DFT results

Task: estimate the rev-vdW-DF2 on r²SCAN+rVV10 geometries result for the reaction Si-O + NH3 → Si-NH2 + H-O of one molecule with one Si-O bond in a-SiO2 with a low mass density (mean of representative bonds, n = 3) (remark: barely checked against measurements; the glass is a bond-switching model; probably about 0.2 eV too low, to judge by coupled cluster on molecules; at some sites the starting state may be no true minimum; at some sites it includes the molecule's move from another atom, where it may react more easily).
Answer: barrier to reaction from the molecule's energetically most favourable state beside the bond 1.99 eV